Calculated properties

[PBEsol+DMFT] tetragonal FePt₂Ga (100) surface (No. 139), 5.8 Å thick film: long-time d-shell moment in the paramagnet (maximum over sites) = 2.868 μ_B, highest instantaneous on-site magnetic moment of the d electrons = 2.974 μ_B
[PBEsol+DMFT] orthorhombic Rh₆NiAl₅ (010) surface (No. 65), 6.3 Å thick film: long-time d-shell moment in the paramagnet (maximum over sites) = 0.552 μ_B, highest instantaneous on-site magnetic moment of the d electrons = 1.137 μ_B, m*/m_band = 1.501